Computed values

With HSE06-D3(BJ)//r²SCAN+rVV10, we obtain for the reaction [C4H9O3P]H* + MoCl5 → [C4H9O3P]MoCl4* + HCl at a full inhibitor layer of butylphosphonic acid (bound by BuPO3H2 + OH* → PC4H10O3* + H2O; 3.3 per nm²), less one molecule per cell, on OH-terminated amorphous HfO2 (6.7 OH nm⁻²) (1.19 nm² supercell) (remark: not checked against measurements; from a constrained structure, not a true saddle; one patch of a glass that a learned potential made; the true top may be higher) a TS energy relative to separated reactants of 0.31 eV and a surface reaction barrier starting from the adsorbed state of 1.84 eV.
With RPBE//rev-vdW-DF2, we obtain for the reaction 2 Ir(EtCp)(cod)(g) + 9 Al(N(CH3)2)3(g) → Ir2Al9(s) + 27 CH3NCH2(g) + 15 C2H4(g) + 9/2 H2(g) (cod: 1,5-cyclooctadiene) (remark: this method missed its lab check, putting depositions too far uphill) a reaction energy (electronic) of 26.90 eV, a reaction free energy at 200 °C with each gas at 1 bar of -5.16 eV, a reaction free energy at 300 °C with each gas at 1 bar of -10.99 eV and a reaction free energy at 400 °C with each gas at 1 bar of -16.80 eV.
Calculations on dissociation of adsorbed CH3CH2CH2C into CH3CH2CHC* and H* on Si-terminated NbSi2(10-12) with rev-vdW-DF2 (remark: this method missed its lab check) yield an intrinsic activation energy of the surface step, from the adsorbed reactant of 0.79 eV.
Calculations on an extra Zn atom in amorphous Ta2O5 (charge +2, mean over cells) with r²SCAN (remark: not checked against measurements; a learned potential made the glass) yield a migration barrier over 10 Å from the lowest-energy site of 1.39 eV.
With harmonic transition-state theory on RPBE//rev-vdW-DF2, we obtain for c-C5(ads) → CCCCC(ads) on Rh(211) (ring-C5: a ring of bare carbon atoms) a log10 of the reverse rate constant in s⁻¹ at 300 °C of -2.5.
With PBE0-D3(BJ) on r²SCAN+rVV10 geometries, we obtain for one NH3 molecule in amorphous fluorinated silicon oxide (SiOF) with 7 at.% fluorine (simulation cell Si36F8O68) (lowest-energy site in one cell, centered 1.19 Å from the nearest atom of the pristine glass, shortest contact N–Si 1.97 Å) (remark: not checked against measurements; the glass is a bond-switching model) a solution energy E_sol (gas-phase reference, negative = bound) of -0.44 eV.
Calculations on the gas-phase dissociation B(CH2Ph)Cl2⁻ → B(CH2Ph)Cl + Cl⁻ with ωB97M-V//ωB97X-D3(BJ) (remark: not checked against measurements) yield an E_diss at 0 K of 1.93 eV.
With PBE0-D3(BJ)//ωB97X-D3(BJ), we obtain for the gas-phase dissociation AsEt → As + C2H5 (remark: not checked against measurements) a BDE(0 K) of 2.27 eV.
With r²SCAN+rVV10, we obtain for the reaction MoO2Br2 → MoO2Br2* (between the inhibitors) at a full inhibitor layer of aniline (bound by aniline → C6H6N* + ½ H2; 4.5 per nm²) on bare TiN(100) (1.78 nm² cell) (remark: not checked against measurements; the top may be a constrained point on the way into the layer) a TS energy relative to separated reactants of 0.41 eV.
With HSE, we obtain for arsenic substituting for sulfur in molybdenite (moly disulfide) [P6_3/mmc] (remark: may be too deep; not checked against measurements) a (0/1-) acceptor level above the valence band of 0.10 eV and a (0/1-) acceptor level below the conduction band of 1.34 eV.
Calculations on Pt on Hf's site in HfZrO4 [Pc] (an ordered alloy, in its lowest form at each charge) with r²SCAN (remark: not checked against measurements) yield an Ω_rel for q = -1 with EF at the valence-band maximum of 1.8 Å³ and a relaxation volume in charge state -1 with the Fermi level at the conduction band minimum of -0.3 Å³.
With B2GP-PLYP-D3(BJ)//ωB97X-D3(BJ), we obtain for dissociative electron attachment to gas-phase SnH2(SiH3) producing SnH2⁻ and SiH3 (remark: not checked against measurements) a thermochemical threshold at 0 K of 0.63 eV.
Calculations on an H atom (neighbours Ga at 1.83 Å (which has 5 O), In at 1.88 Å (4 O); nearest O at 2.54 and 2.57 Å) at interstitial H (charge -1; as H on metal; nearest metals Ga at 1.8 Å, In at 1.9 Å, Ga at 2.7 Å, Zn at 3.0 Å and In at 3.1 Å) in InGaZnO4 with an amorphous structure with HSE06 on r²SCAN geometries (remark: such values missed their lab check, which had only other elements; a learned potential made the glass; usually not the lowest form at this charge) yield a ²H quadrupole coupling constant C_Q of 0.058 MHz and an electric-field-gradient (EFG) asymmetry η of 0.29.
Calculations on zinc blende Al0.67Sc0.33N with Be on 2.08% of the cation sites and O on 2.08% of the anion sites (stress-free, one quasi-random Al31Sc16BeN47O cell) with r²SCAN (remark: not checked against measurements) yield a lattice constant a of 4.532 angstrom.
Calculations on c-[CH(SiI2)CHCHCHCH] adsorbed on TaSi2(10-12) with Si termination with rev-vdW-DF2 (remark: this method missed its lab check; some starts fell apart, so it may be short-lived) yield a ΔEf [HI(g)/SiH4(g)/CH4(g)/H2(g) reference] of 2.36 eV.
With PBE0-D3(BJ), we obtain for the gas-phase reaction SiPhF3 → SiF3 + Ph (remark: not checked against measurements) a BDE at 298 K of 442.0 kJ/mol and an entropy of reaction, ΔS_rxn (T = 298 K, P = 1 bar) of 174 J/(mol K).
Calculations on the gas-phase reaction TeH(NEt2) → TeH(NHEt) + C2H4 with transition-state theory on ωB97M(2)//PBE0-D3(BJ) (remark: not checked against measurements) yield a log10 of the first-order rate coefficient at the high-pressure limit, in s⁻¹, at 200 °C of -16.4, a log10 of the first-order rate coefficient at the high-pressure limit, in s⁻¹, at 300 °C of -11.1 and a log10 of the first-order rate coefficient at the high-pressure limit, in s⁻¹, at 400 °C of -7.4.
Calculations on the aqueous cleavage of the Ge-O bond of GeF3-OGe(OH)3 (a cluster model of GeO2) by F⁻ (3 further explicit waters, etchant at 1 mol/L, an alternative to the lowest path found, associative path) with PBE0-D3(BJ)/SMD//B3LYP-D4 (remark: this method missed its lab check; rough, as a constrained structure stands in for a saddle) yield an overall free-energy barrier ΔG‡ (25 °C, largest climb from the reactants or any earlier minimum) of 32.7 kJ/mol.
Calculations on a C dangling bond (backed by three Si, a C adatom over a second-layer C) near the interface of SiO2 on the polar faces of 4H-SiC (model 2) (depth 0.4 Å in a-SiO2 from interface 1, on Si-face 4H-SiC (0001)) with TASK (remark: one site in one model; the same calculation in HSE06 missed its lab check) yield a (+1/0) charge transition level above the VBM of 4H-SiC of 2.17 eV.
With r²SCAN+rVV10//rev-vdW-DF2, we obtain for MoO2 on tetragonal MoSi2(112) with Si termination (remark: the same calculation in rev-vdW-DF2 missed its lab check on binding energies) a Gibbs free energy change on adsorption (harmonic) at 200 °C and 10 Pa of -5.03 eV, a Gibbs free energy change on adsorption (harmonic) at 300 °C and 10 Pa of -4.74 eV and a Gibbs free energy change on adsorption (harmonic) at 400 °C and 10 Pa of -4.45 eV.
With DD-RSH-CAM, we obtain for lithium substituting for silicon in β-carborundum a nearest-neighbor Li-C distance (charge state +1) of 2.09 angstrom, a Li displacement from the ideal lattice site, charge state +1 of 0.09 angstrom, a nearest-neighbor Li-C distance (charge state 0) of 2.08 angstrom, a Li displacement from the ideal lattice site, charge state 0 of 0.01 angstrom, a nearest-neighbor Li-C distance (charge state -1) of 1.99 angstrom and a Li displacement from the ideal lattice site, charge state -1 of 0.06 angstrom.
With ωB97X-D3(BJ), we obtain for gaseous TiCl3(OAc)⁻ (doublet, anion of: (acetato)trichlorotitanium) a zero-point energy correction of 1.501 eV.
With PBE0-D3(BJ)//ωB97X-D3(BJ), we obtain for gaseous HfF4(C2H4) (name: (ethylene)tetrafluorohafnium) (remark: not checked against measurements) a vertical ionization potential of 11.56 eV, an AIE (cation is a loosely bound fragment complex) of 10.10 eV, an adiabatic electron affinity EA_ad of 1.25 eV and an anion vertical electron detachment energy (VEDE) of 2.79 eV.
With rev-vdW-DF2, we obtain for a 2-atom Pt cluster on the bare α-Al2O3(0001) surface (most stable structure located, not reacted with the substrate) (remark: the same calculation in r2SCAN+rVV10 missed its lab check; the program warned about an electronic state; the flat form isn't level) an Eb/n relative to isolated gas-phase atoms (positive = bound) of 3.34 eV.